Simulation summary

According to HSE06, a neutral Mg vacancy in MgScPd4Sn2 in R-3m (32-atom cell) has an average DOS within approximately ±0.4 eV of the Fermi level of 0.363 states/eV per atom.
According to PBEsol, Ga8 Ru3 Sc3 Zn1 in No. 221 (dopants far apart) has an average DOS within approximately ±0.4 eV of the Fermi level of 0.402 states/eV per atom.
According to SevenNet-0 (machine-learned potential), Cs2AgPbBr5Cl in I4mm (remark: doubtful: the cells may differ in a second way, such as a distortion that only some of them made, so their differences needn't come from the stated change) has an excess enthalpy over a mechanical mixture of I4/m Cs₂AgPbCl₆ and I4/m Cs₂AgPbBr₆ of 1.511 meV/atom.
At the HSE06 level, the (001) surface plane of Au1 Li2 Sn2 in No. 141 (thickness t = 9.8 Å) (remark: doubtful: it includes the strain energy of another functional's geometry) shows a surface formation energy of 1.04 J m-2.
According to MACE-MPA-0 (machine-learned potential), the (100) surface plane of Ni2 Pd13 in No. 2 (thickness t = 9.3 Å) has a surface formation energy of 1.62 J m-2.
At the HSE06 level, In_Al in Cr₄AlB₆ MAB phase (1 of 4 replaced) shows an average DOS within approximately ±0.4 eV of the Fermi level of 0.241 states/eV per atom.
At the r2SCAN level, Nb_Ti in O9 Ru1 Sr3 Ti2 in No. 65 (1 of 4 replaced) shows an energy of substitution of 0.65 eV.
At the HSE06 level, neutral V_Sb (next to 2 Fe and 8 Zr) in Fe1 Sb5 Zr10 in No. 5 (32-site supercell, all Δμ = 0 relative to the elemental phases) (remark: doubtful: it includes the strain energy of another functional's geometry) shows an E_f of 4.79 eV.
At the PET-MAD-S 1.6 (machine-learned potential) level, Ga_Al (next to 3 Al, 2 Ni and 3 Pt) in Al4 Cu2 Ni3 Pt1 in No. 156 (1 of 16 replaced) shows an energy of substitution of 0.45 eV.
At the HSE06 level, the (110) surface of Ti4RhAg in P4/mmm (6.4 Å film) shows an E_vac − E_F of 4.02 eV.
At the PBEsol level, the (101) surface of Nb5WMo4 in P4/mmm (12.5 Å film) shows an E_vac − E_F of 3.75 eV.
According to SG4, wurtzite AlN in P63mc has a conduction-band effective mass of 0.29 mₑ.
According to optB86b-vdW, Ge3 La2 Rh4 Zn1 in No. 21 has an average DOS within approximately ±0.4 eV of the Fermi level of 0.625 states/eV per atom.
At the MS-PBEl level, the (112̄0) surface plane of Al1 Co3 in No. 187 (thickness t = 7.7 Å) shows an E_vac − E_F of 4.21 eV.
At the r²SCAN+SOC level, the (100) surface of MgIrP in Pnma (6.4 Å film) (remark: doubtful: it includes the strain energy of another functional's geometry) shows a surface formation energy of 1.22 J m-2.
At the LDA+SOC level, 1T-PdSe₂ shows an average DOS within approximately ±0.2 eV of the Fermi level of 0.419 states/eV per atom and an average electron speed at the Fermi level of 5.425 10⁵ m/s.
According to PBEsol, Pt2CoNi3Cu2Ru8 in I4mm has a total magnetic moment per atom of 0.13 Bohr magnetons per atom.
At the MS1 level, a neutral Hf-on-Ir antisite in HfIr3B4 in P63/m (32-atom cell, from the pure elements) (remark: doubtful: it includes the strain energy of another functional's geometry) shows an E_f of 0.37 eV.
At the PBEsol level, the (101̄0) surface plane of Ba1 Co1 O8 V2 in No. 147 (thickness t = 4.5 Å) shows a total magnetic moment per atom of 0.08 Bohr magnetons per atom.
According to PBEsol, As_Se (6-fold site) in Cs1 Ga1 Se2 in No. 5 (1 of 16 replaced) has a net spin magnetic moment per cell of 1 Bohr magnetons and a largest local magnetic moment (spin contribution) of 0.382 Bohr magnetons.
At the PBEsol+D3(BJ) level, the (100) surface plane of Ca2 Ge1 P2 in No. 36 (thickness t = 3.8 Å) shows an electron affinity of 1.75 eV.
According to PBEsol, Ni3 Sn2 in No. 166 has a bulk elastic modulus of 133 GPa.
At the GAM level, Ge_Sb (next to 3 Ga and 1 In) in Ga3 In1 P1 Sb3 in No. 1 (1 of 12 replaced) (remark: doubtful: it includes the strain energy of another functional's geometry) shows an energy of substitution of 0.67 eV.
At the LDA level, Br1 Cl1 Cu2 I4 in No. 6 shows a bulk elastic modulus of 30 GPa.